Calculated properties

formula; space group; case; theory; remark; result; experiment
Cu2GaAlO4; Pnnm; -; DFT (PBEsol); doubtful; hole mass (harmonic mean over directions) 3.993 m_e; -
MnCoNi6; P4/mmm; -; r2SCAN meta-GGA; doubtful: it includes the strain energy of another functional's geometry; energy of formation -0.10 eV/atom; -
Na2ZnGeO4 (0 1 0) surface; C2/m; 6.1 Å film; SevenNet-l3i5 (machine-learned potential); -; surface energy 0.55 J/m2; -
hexagonal InGaO3; P63/mmc; neutral Ga vacancy, 30-atom cell; DFT (PBEsol); -; "mean outward shift of the defect site's first shell of neighbours 0.111 Å; largest shift of a host atom 0.118 Å"; -
dhcp Pd; -; -; r2SCAN meta-GGA; doubtful; density of states within about 0.4 eV of the Fermi level 1.594 states/eV per atom; -
ZrSnS2Se2; Pm; sheet, 2 layers; MS2; doubtful; work function 6.12 eV; -
K2PbSiTe4; C2/m; -; WC; doubtful: it includes the strain energy of another functional's geometry; energy of formation -0.46 eV/atom; -
Ga3PAs2 (0 1 0) surface; Imm2; 12.0 Å film; DFT (PBE); -; electron affinity 3.94 eV; -
AuBr; Fddd; Se dopant on a Br site, under +2% of biaxial strain in the (110) plane, 1 in 16; DFT (PBE); -; "net spin moment of the cell 1 μB; largest spin moment on one atom 0.336 μB"; -
SnPtSe4; P-3m1; Bi dopant on a Se site (next to 3 Sn), 1 in 16; DFT (PBE); -; density of states within about 0.4 eV of the Fermi level 0.298 states/eV per atom; -
InAl2P3; Imm2; (010) surface, 17.8 Å film; DFT (PBE); doubtful: it includes the strain energy of another functional's geometry; surface energy 0.89 J/m2; -
AsTaO4; Pnna; -; DFT (PBE); -; calculated band gap 2.83 eV; -
Hf2Nb2C2PN; I4/mmm; neutral P vacancy, 32-atom cell, from the pure elements; DFT (PBEsol); -; defect formation energy -0.43 eV; -
B-phase VO2 (0 0 1) surface; -; 18.5 Å film; revPBE; -; work function 4.49 eV; VO2 (P21/c): work function = 4.81 eV
PtPdGeSi (0 1 0) surface; Pmc21; 18.5 Å film; DFT-LDA; -; work function 5.01 eV; -
α-SnS; Pnma; Ga substituting for Sn, 6.25% Ga; rev-vdW-DF2; -; "lattice constant a 11.28 Å; lattice constant b 3.980 Å; lattice constant c 4.328 Å; mean distance from the doped site to its 3 nearest neighbours 2.465 Å; change in volume per atom -1.099 %"; -
ordered PbS0.5Te0.5 (11-20) surface; R-3m; 8.9 Å film; DFT-LDA; -; electron affinity 3.68 eV; -
Cd2HfSiO6; Cm; -; DFT (PBEsol); -; mean electron mass 0.32 m_e; -
PtZnGa2Al2; R3m; -; DFT (PBE); -; density of states within about 0.4 eV of the Fermi level 0.320 states/eV per atom; -
r-BN; R3m; sheet, 3 layers; rev-vdW-DF2; doubtful; ionization energy 5.76 eV; -
ordered Hg0.4Zn0.6S0.8Se0.2; R3m; -; PET-OMAD-S (machine-learned potential); -; energy of formation -0.52 eV/atom; -
HfZr; P-6m2; (11-20) surface, 9.7 Å film; DFT (PBE); -; surface energy 1.74 J/m2; -
ordered Ge0.25Sn0.25Si0.5O2; Immm; -; DFT (PBE); -; mean distance from Sn to its 6 nearest neighbours 2.029 Å; -
ordered Sc0.8Al0.2N (1 1 0) surface; I4/mmm; 8.8 Å film; r2SCAN meta-GGA; -; electron affinity 2.89 eV; -
löllingite (FeAs2); -; (1 0 0) face, 10.5 Å film; rev-vdW-DF2; doubtful; surface energy 2.26 J/m2; -
Y2O3 (0001) surface; R-3c; 12.7 Å film; HSE06@PBE; -; ionization energy 4.67 eV; -
Heusler FeCo2Ge; Fm-3m; -; DFT (PBE); -; "mean Fermi velocity 3.273 10⁵ m/s; largest spin moment on one atom 2.895 μB"; -
B3 AlP; -; Ge dopant on a P site, 1 in 16; DFT (PBEsol); -; "calculated widest gap near the Fermi level 1.095 eV; calculated gap between filled and empty levels 0.000 eV"; undoped AlP (sphalerite, F-43m): band gap = 2.5 eV (298 K)
Ca2PbO4; Pbam; (010) surface, 14.6 Å film; DFT (PBEsol); -; ionization energy 5.13 eV; -
Ge5Si; P3m1; -; SCAN; -; calculated gap between filled and empty levels 0.140 eV; -
Ca2SiCO6; R32; -; PBEsol+D3; doubtful; hole mass (harmonic mean over directions) 3.362 m_e; -
PdNiSi2 (0 1 0) surface; Pmn21; 10.7 Å film; DFT (PBEsol); -; work function 4.81 eV; -